First-principles data

Crystal	System	Theory	Remark	Stable defect charge from VBM to CBM of amorphous InGaZn4O7 [e]
interstitial In near the interface of amorphous Al2O3 on amorphous InGaZn4O7	0.7 Å into the amorphous InGaZn4O7 from interface 2, bonded to 5 O at charge +3, bonded to 5 O at charge +1	HISS	one site in one model; shallow levels aren't counted; includes a wider rearrangement of the stack; the defect moves or rebonds away from this site	3
interstitial-type In defect near the boundary of non-crystalline HfO2 on non-crystalline InGaZn4O7	4.4 Å into the amorphous InGaZn4O7 from interface 1, bonded to 5 O at charge +3	TASK	one site in one model; shallow levels aren't counted; includes a wider rearrangement of the stack; the defect moves or rebonds away from this site	3